Simulation summary

Compound & Space group & Case & Method & Remark & Result \\
\hline
AgZnPO4 (silver zinc phosphate) & I-4, no. 82 & (100) surface plane, 5.1 Å slab & HSEsol & - & ionization potential 7.92 eV \\
Cl2CrO2Tl & Pmm2, no. 25 & - & LDA+U & - & magnetic moment 0.50 μB/atom \\
Mg2S5Zn3 & Imm2, no. 44 & (100) surface plane, 3.9 Å slab & HISS & doubtful: it includes the strain energy of another functional's geometry & surface energy 0.46 J/m2 \\
Al2WZn & I-4m2, no. 119 & (100) surface plane, 9.2 Å slab & LDA & doubtful: it includes the strain energy of another functional's geometry & surface energy 2.51 J/m2 \\